{"formula": "MgZr2Sn", "sg": "#123", "xc": "r2SCAN meta-GGA", "DOS within ~0.2 eV of E_F [states/eV per atom]": 0.770, "mean carrier speed at the Fermi energy [10⁵ m/s]": 4.302, "intraband plasma frequency ω_p (isotropic average) [eV]": 4.652, "free-carrier plasma energy in the ab plane [eV]": 4.929, "Drude plasma frequency for light polarized along c [eV]": 4.041, "directionally averaged resistivity–mean free path product [10⁻¹⁶ Ω m²]": 11.58}
{"formula": "CuNb2S5O", "sg": "#1", "case": "+1.5% uniaxial strain along [010]", "xc": "r2SCAN-L", "DOS within ~0.2 eV of E_F [states/eV per atom]": 0.297}
{"formula": "Sc4AlGaN2", "sg": "#187", "case": "on the lattice of Sc4InGaN2", "xc": "r2SCAN meta-GGA", "DOS within ~0.2 eV of E_F [states/eV per atom]": 0.533}
{"formula": "TaCu2Al", "sg": "#123", "case": "on the lattice of TaCo2Al", "xc": "r2SCAN meta-GGA", "remark": "doubtful", "DOS within ~0.2 eV of E_F [states/eV per atom]": 0.432}
{"formula": "AgAl3", "sg": "#47", "case": "on the lattice of NiAl3", "xc": "MS2", "DOS within ~0.2 eV of E_F [states/eV per atom]": 0.318, "mean carrier speed at the Fermi energy [10⁵ m/s]": 10.56}
{"formula": "Ti2CN", "sg": "#141", "xc": "rVV10", "DOS within ~0.2 eV of E_F [states/eV per atom]": 0.336}
{"formula": "La2Ru4ZnGe3", "sg": "P-4m2", "xc": "r2SCAN meta-GGA", "DOS within ~0.2 eV of E_F [states/eV per atom]": 0.432}
{"formula": "Ba3La", "sg": "#187", "case": "on the lattice of Ba3Sr", "xc": "DFT-LDA", "DOS within ~0.2 eV of E_F [states/eV per atom]": 1.542}